| Crystal | Symmetry | Method | Result |
|---|---|---|---|
| ZnVP$_2$O$_7$ | P$\bar{1}$, No. 2 | r2SCAN+U | dE_g/dP -10.2 meV/GPa; theoretical change in band gap per unit volumetric strain 0.75 eV; logarithmic derivative of the magnetic moment with respect to volume 0.00; bulk modulus under hydrostatic loading 73.8 GPa |
| Cs$_2$PbCd$_2$Se$_4$ | C2/m, No. 12 | HSE06 | theoretical smallest direct gap 2.71 eV; theoretical band gap including spin-orbit coupling 2.09 eV; theoretical lowest direct bandgap including spin-orbit interaction 2.47 eV |
| Ag$_3$Au$_8$In | P2/m, No. 10 | r2SCAN | per-atom electron population of the occupied In(5p) states 2.5; normalized first moment of the occupied In 5p projected density of states about E$_F$ -4.17 eV |
| La2Ni4GeP3 | P4mm | r2SCAN | ħω_p (intraband, unscreened) 4.03 eV; lowest principal unscreened plasma frequency 3.90 eV; energy of the lowest plasmon mode 16.11 eV; −ε′/ε″ (633 nm) 0.06; solar-weighted absorptance of an optically thick sample 47 %; luminous transmittance of a 10 nm thick film 37 % |